{"formula": "Sr2CdBr6", "sg": "P-3", "xc": "r2SCAN + SOC", "spin-splitting energy ΔE (VB) [meV]": 0.00, "linear-in-k valence-band spin-splitting parameter [eV Å]": 0.00, "conduction-band spin splitting [meV]": 0.00, "spin-splitting coefficient α for conduction electrons [eV Å]": 0.00}
{"formula": "CdZnO2", "sg": "Cm", "xc": "r2SCAN + SOC", "spin-splitting energy ΔE (VB) [meV]": 5, "linear-in-k valence-band spin-splitting parameter [eV Å]": 0.07, "conduction-band spin splitting [meV]": 0.00}
{"formula": "C14H12N4", "sg": "P-1", "xc": "r2SCAN + SOC", "spin-splitting energy ΔE (VB) [meV]": 0.00, "linear-in-k valence-band spin-splitting parameter [eV Å]": 0.00, "conduction-band spin splitting [meV]": 0.00, "spin-splitting coefficient α for conduction electrons [eV Å]": 0.00}
{"formula": "RbNTeO3F4", "sg": "P-1, no. 2", "xc": "r2SCAN + SOC", "spin-splitting energy ΔE (VB) [meV]": 0.00, "linear-in-k valence-band spin-splitting parameter [eV Å]": 0.00, "conduction-band spin splitting [meV]": 0.00, "spin-splitting coefficient α for conduction electrons [eV Å]": 0.00}
{"formula": "Ag2SnF6", "sg": "P21/c, no. 14", "xc": "r2SCAN + SOC", "spin-splitting energy ΔE (VB) [meV]": 0.00, "linear-in-k valence-band spin-splitting parameter [eV Å]": 0.00, "conduction-band spin splitting [meV]": 0.00, "spin-splitting coefficient α for conduction electrons [eV Å]": 0.00}
{"formula": "NaAgBe2Cl6", "sg": "C2/c", "xc": "r2SCAN + SOC", "spin-splitting energy ΔE (VB) [meV]": 0.00, "linear-in-k valence-band spin-splitting parameter [eV Å]": 0.00, "conduction-band spin splitting [meV]": 0.00, "spin-splitting coefficient α for conduction electrons [eV Å]": 0.00}
{"formula": "C2H3K2O5P", "sg": "P21/c, no. 14", "xc": "r2SCAN + SOC", "spin-splitting energy ΔE (VB) [meV]": 0.00, "linear-in-k valence-band spin-splitting parameter [eV Å]": 0.00, "conduction-band spin splitting [meV]": 0.00, "spin-splitting coefficient α for conduction electrons [eV Å]": 0.00}
{"formula": "C14H10CdN6O6", "sg": "C2/c, no. 15", "xc": "r2SCAN + SOC", "spin-splitting energy ΔE (VB) [meV]": 0.00, "linear-in-k valence-band spin-splitting parameter [eV Å]": 0.00, "conduction-band spin splitting [meV]": 0.00, "spin-splitting coefficient α for conduction electrons [eV Å]": 0.00}
{"formula": "KAgYBr5", "sg": "C2/c, no. 15", "xc": "r2SCAN + SOC", "spin-splitting energy ΔE (VB) [meV]": 0.00, "linear-in-k valence-band spin-splitting parameter [eV Å]": 0.00, "conduction-band spin splitting [meV]": 0.00, "spin-splitting coefficient α for conduction electrons [eV Å]": 0.00}
{"formula": "FrTe2O6", "sg": "R-3m, no. 166", "xc": "r2SCAN + SOC", "spin-splitting energy ΔE (VB) [meV]": 0.00, "linear-in-k valence-band spin-splitting parameter [eV Å]": 0.00, "conduction-band spin splitting [meV]": 0.00, "spin-splitting coefficient α for conduction electrons [eV Å]": 0.00}
{"formula": "Nb2FePtSn2", "sg": "I-42d, no. 122", "xc": "r2SCAN + SOC", "spin-splitting energy ΔE (VB) [meV]": 13, "linear-in-k valence-band spin-splitting parameter [eV Å]": 0.12, "conduction-band spin splitting [meV]": 0.00}
{"formula": "C4H5N3I2", "sg": "P-1, no. 2", "xc": "r2SCAN + SOC", "spin-splitting energy ΔE (VB) [meV]": 0.00, "linear-in-k valence-band spin-splitting parameter [eV Å]": 0.00, "conduction-band spin splitting [meV]": 0.00, "spin-splitting coefficient α for conduction electrons [eV Å]": 0.00}
{"formula": "Ca8PtN4", "sg": "F-43m, no. 216", "xc": "r2SCAN + SOC", "spin-splitting energy ΔE (VB) [meV]": 0.00, "conduction-band spin splitting [meV]": 0.00}
{"formula": "CsYP2Se7", "sg": "C2, no. 5", "xc": "r2SCAN + SOC", "spin-splitting energy ΔE (VB) [meV]": 11, "linear-in-k valence-band spin-splitting parameter [eV Å]": 0.18, "conduction-band spin splitting [meV]": 14, "spin-splitting coefficient α for conduction electrons [eV Å]": 0.32}
{"formula": "RbNa3Cu2P2", "sg": "Pm", "xc": "r2SCAN + SOC", "spin-splitting energy ΔE (VB) [meV]": 0.00, "linear-in-k valence-band spin-splitting parameter [eV Å]": 0.11, "conduction-band spin splitting [meV]": 0.00, "spin-splitting coefficient α for conduction electrons [eV Å]": 0.14}
{"formula": "Sr2ZnAsN", "sg": "P21/m, no. 11", "xc": "r2SCAN + SOC", "spin-splitting energy ΔE (VB) [meV]": 0.00, "linear-in-k valence-band spin-splitting parameter [eV Å]": 0.00, "conduction-band spin splitting [meV]": 0.00, "spin-splitting coefficient α for conduction electrons [eV Å]": 0.00}